LAK on r²SCAN geometries run on amorphous In2O3, In atom (bonded to 6 O; to 7 O without the defect; 2.32 Å from the defect) at an O vacancy (charge +2; the missing O was bonded to 4 In; nearest metals In at 2.1 Å, In at 2.3 Å, In at 2.6 Å, In at 2.7 Å and In at 3.3 Å) (remark: such values missed their lab check, which had only other elements; a learned potential made the glass) finished: quadrupole coupling C_Q of ¹¹⁵In = 124 MHz
r²SCAN with semicore states run on amorphous In-Ga-Zn oxide (In:Ga:Zn = 1:2:1), In atom (bonded to 5 O at 2.04 to 2.20 Å), defect-free, quenched sample 8 (remark: such values missed their lab check, which had only other elements; a learned potential made the glass) finished: quadrupole coupling C_Q of ¹¹⁵In = -309 MHz
HSE06 on r²SCAN geometries run on amorphous In-Ga-Zn oxide (In:Ga:Zn = 1:3:2), In atom (with a share of the trapped electrons; neighbours O at 2.09, 2.13 and 2.19 Å; nearest metal Zn at 2.59 Å; 1.83 Å from the defect) at an O vacancy (charge 0; the missing O was bonded to 2 In, 1 Ga and 1 Zn; nearest metals In at 1.8 Å, Zn at 1.9 Å, In at 2.3 Å, Zn at 3.2 Å and Ga at 3.2 Å) (remark: such values missed their lab check, which had only other elements; a learned potential made the glass; includes a lasting rearrangement of the glass; the sign means little, as η is near 1) finished: quadrupole coupling C_Q of ¹¹⁵In = 344 MHz, field-gradient asymmetry η = 0.93
HSE06 on r²SCAN geometries run on amorphous indium-zinc oxide (1:2 In:Zn), In atom (bonded to 4 O; to 5 O without the defect; 2.76 Å from the defect) at an O vacancy (charge +2; the missing O was bonded to 1 In and 3 Zn; nearest metals Zn at 2.0 Å, Zn at 2.1 Å, Zn at 2.5 Å, In at 2.8 Å and In at 2.9 Å) (remark: such values missed their lab check, which had only other elements; a learned potential made the glass; includes a lasting rearrangement of the glass) finished: quadrupole coupling C_Q of ¹¹⁵In = 222 MHz
DFT (r2SCAN) run on amorphous In-Ga-Zn oxide (In:Ga:Zn = 5:1:3), In atom (bonded to 5 O and 1 H; to 5 O without the defect; 1.93 Å from the defect) at an O vacancy with one H 3.7 Å away (charge +1; as H on metal; the missing O was bonded to 3 In and 1 Zn; the metals nearest to the vacant site are Zn at 1.6 Å, In at 2.1 Å, In at 2.6 Å, Zn at 3.0 Å and In at 3.0 Å) (remark: such values missed their lab check, which had only other elements; a learned potential made the glass) finished: quadrupole coupling C_Q of ¹¹⁵In = 125 MHz, field-gradient asymmetry η = 0.37
LAK on r²SCAN geometries run on amorphous indium gallium zinc oxide with an atomic ratio of In:Ga:Zn = 4:1:1, In atom (bonded to 5 O; 3.88 Å from the defect) at an O vacancy holding one H (charge -1; as H on metal; the missing O was bonded to 3 In and 1 Zn; nearest metals In at 1.9 Å, Zn at 2.2 Å, In at 2.3 Å, In at 2.5 Å and Ga at 3.2 Å) (remark: such values missed their lab check, which had only other elements; a learned potential made the glass; it may ionize in a larger cell; metals trap two of the electrons, and in HSE06 such forms are almost never as stable as charge +1) finished: quadrupole coupling C_Q of ¹¹⁵In = 181 MHz
DFT (r2SCAN) run on amorphous indium-gallium oxide (2:1 In:Ga), In atom (neighbours O at 2.05, 2.11, 2.18, 2.20, 2.26 and 2.58 Å; nearest metal Ga at 3.11 Å; 2.55 Å from the defect) at interstitial H (charge +1; as a hydroxyl; nearest metals In at 2.5 Å, In at 2.6 Å, Ga at 2.6 Å, In at 3.0 Å and In at 3.3 Å) (remark: such values missed their lab check, which had only other elements; a learned potential made the glass) finished: quadrupole coupling C_Q of ¹¹⁵In = 126 MHz, field-gradient asymmetry η = 0.58
LAK on r²SCAN geometries run on amorphous indium-gallium oxide (3:1 In:Ga), In atom (bonded to 6 O at 2.14 to 2.27 Å), defect-free quenched configuration #5 (remark: such values missed their lab check, which had only other elements; a learned potential made the glass) finished: quadrupole coupling C_Q of ¹¹⁵In = 126 MHz
LAK on r²SCAN geometries run on amorphous indium gallium zinc oxide with an atomic ratio of In:Ga:Zn = 3:1:1, In atom (bonded to 5 O; 3.74 Å from the defect) at an O vacancy with one H 4.0 Å away (charge -1; as H on metal; the missing O was bonded to 2 In and 2 Zn; the metals nearest to the vacant site are Ga at 1.6 Å, In at 1.6 Å, Zn at 2.1 Å, Ga at 3.2 Å and Zn at 3.4 Å) (remark: such values missed their lab check, which had only other elements; a learned potential made the glass; it may ionize in a larger cell; metals trap two of the electrons, and in HSE06 such forms are almost never as stable as charge +1) finished: quadrupole coupling C_Q of ¹¹⁵In = 312 MHz
HSE06 on r²SCAN geometries run on amorphous indium-gallium oxide (1:1 In:Ga), In atom (bonded to 6 O; to 5 O without the defect; 3.99 Å from the defect) at an O vacancy holding one H (charge -1; as H on metal; the missing O was bonded to 3 In and 1 Ga; nearest metals Ga at 1.7 Å, In at 2.0 Å, In at 2.4 Å, In at 2.7 Å and In at 2.9 Å) (remark: such values missed their lab check, which had only other elements; a learned potential made the glass; the structure isn't a minimum in HSE06; it may ionize in a larger cell; metals trap two of the electrons, and in HSE06 such forms are almost never as stable as charge +1) finished: quadrupole coupling C_Q of ¹¹⁵In = -301 MHz
HSE06 on r²SCAN geometries run on amorphous indium-gallium oxide (1:5 In:Ga), In atom (bonded to 5 O; to 6 O without the defect; 2.55 Å from the defect) at an O vacancy holding two H (charge +2; as one H on metal and a hydroxyl; the missing O was bonded to 1 In and 2 Ga; nearest metals Ga at 1.8 Å, Ga at 1.9 Å, In at 2.5 Å, Ga at 3.2 Å and Ga at 3.6 Å) (remark: such values missed their lab check, which had only other elements; a learned potential made the glass; the sign means little, as η is near 1) finished: quadrupole coupling C_Q of ¹¹⁵In = 325 MHz
DFT (r2SCAN) run on amorphous indium-zinc oxide (2:1 In:Zn), In atom (bonded to 5 O and 1 H; to 6 O without the defect; 2.28 Å from the defect) at an O vacancy holding two H (charge 0; as two H on metals; the missing O was bonded to 4 In; nearest metals In at 1.7 Å, In at 2.4 Å, In at 2.4 Å, In at 2.8 Å and Zn at 3.7 Å) (remark: such values missed their lab check, which had only other elements; a learned potential made the glass; includes a lasting rearrangement of the glass) finished: quadrupole coupling C_Q of ¹¹⁵In = 258 MHz, field-gradient asymmetry η = 0.85
DFT (r2SCAN) run on amorphous indium gallium zinc oxide with an atomic ratio of In:Ga:Zn = 3:2:1, In atom (bonded to 7 O; to 6 O without the defect; 2.65 Å from the defect) at interstitial H (charge +1; as a hydroxyl; nearest metals In at 2.6 Å, In at 2.7 Å, In at 2.7 Å, Ga at 2.8 Å and In at 3.0 Å) (remark: such values missed their lab check, which had only other elements; a learned potential made the glass; the sign means little, as η is near 1) finished: quadrupole coupling C_Q of ¹¹⁵In = 279 MHz, field-gradient asymmetry η = 0.93
DFT (r2SCAN) run on amorphous In-Ga-Zn oxide (In:Ga:Zn = 1:1:2), In atom (bonded to 6 O; 3.71 Å from the defect) at interstitial H (charge -1; as a hydroxyl; nearest metals Zn at 2.2 Å, In at 2.4 Å, Zn at 2.4 Å, Zn at 2.7 Å and Zn at 3.0 Å) (remark: such values missed their lab check, which had only other elements; a learned potential made the glass; it may ionize in a larger cell; metals trap two of the electrons, and in HSE06 such forms are almost never as stable as charge +1) finished: quadrupole coupling C_Q of ¹¹⁵In = 128 MHz, field-gradient asymmetry η = 0.71
LAK on r²SCAN geometries run on amorphous indium gallium zinc oxide with an atomic ratio of In:Ga:Zn = 1:4:1, In atom (bonded to 5 O at 2.03 to 2.18 Å), defect-free quenched configuration #6 (remark: such values missed their lab check, which had only other elements; a learned potential made the glass) finished: quadrupole coupling C_Q of ¹¹⁵In = 131 MHz
DFT (r2SCAN) run on amorphous indium gallium zinc oxide with an atomic ratio of In:Ga:Zn = 2:3:1, In atom (bonded to 5 O; 3.02 Å from the defect) at an O vacancy holding two H (charge +2; as one H on metal and a hydroxyl; the missing O was bonded to 2 In and 2 Ga; nearest metals Ga at 1.9 Å, Ga at 2.4 Å, In at 2.5 Å, In at 3.0 Å and In at 3.4 Å) (remark: such values missed their lab check, which had only other elements; a learned potential made the glass) finished: quadrupole coupling C_Q of ¹¹⁵In = 309 MHz, field-gradient asymmetry η = 0.06